DFT results

Q: What does DD-r2SCAN give for Mn substituting for Ti in anatase O<sub>2</sub>Ti (No. 141) (net spin 4 μB at charge -1 and 5 μB at charge -2) (remark: a lower electronic state was found; from an extrapolated curve; such barriers missed their lab check, and real ones can be far lower)?
A: The ΔE<sub>b</sub> for electron capture, q = -1 (classical, from potential energy curves along the configuration coordinate) is 0.07 eV and the electron capture barrier from Marcus theory (initial charge state -1) is 0.08 eV.

Q: What does DFT-r2SCAN give for an O atom (bonded to 4 Zn; 2.55 Å from the defect) at an O vacancy with one H 2.2 Å away (charge -1; as H on metal; the missing O was bonded to 2 In and 1 Zn; the metals nearest to the vacant site are Zn at 1.7 Å, In at 1.7 Å, In at 1.9 Å, Zn at 3.1 Å and Zn at 3.5 Å) in amorphous In-Zn oxide (In:Zn = 1:1) (remark: such values missed their lab check; a learned potential made the glass; it may ionize in a larger cell; metals trap two of the electrons, and in HSE06 such forms are almost never as stable as charge +1)?
A: The ¹⁷O quadrupolar coupling constant C_Q is -1.11 MHz and the EFG tensor asymmetry is 0.67.

Q: What does harmonic transition-state theory on r2SCAN+rVV10//rev-vdW-DF2 give for the reaction C6H6* + O* → cyclo[CCHCHCHCHCH]* + OH* on Ir(100) (remark: the same calculation in rev-vdW-DF2 missed its lab check on barriers)?
A: The log10 of the forward reaction rate per site in s⁻¹ at unit coverages and 200 °C is 1.4, the log10 of the forward reaction rate per site in s⁻¹ at unit coverages and 300 °C is 3.3, the log10 of the forward reaction rate per site in s⁻¹ at unit coverages and 400 °C is 4.6 and the log10 of the site-normalized backward rate constant in s⁻¹ at unit coverages, 300 °C is 8.5.

Q: What does r2SCAN on HSE06 geometries give for W in an interstitial position in zinc-blende GeSi (an ordered alloy, charge +1, spin 1/2, about C3v symmetry, nucleus: W with 4 Si at 2.44 to 2.52 Å and 6 Ge at 2.79 to 2.87 Å, part of the defect and with the most spin) (remark: sensitive to the k-mesh)?
A: The site spin magnetisation (Voronoi-cell integration) is 0.293 electrons.